Within DD-PBE0 on HSE06 geometries, B incorporated on the Hf sublattice in monoclinic hafnia (charge +1, spin 1, about C1 symmetry, nucleus: Hf with 7 O at 2.03 to 2.20 Å, 4.39 Å from the atom with the most spin) (remark: a lower, rearranged state exists) is found to have an atomic spin population (Voronoi partitioning) of -0.013 electrons.